formula & space group & system & theory & cell volume per atom [Å³ per atom] \\
\hline
HfZrSeO5 & Pm & -0.5% uniaxial strain along [010] & rev-vdW-DF2 & 13 \\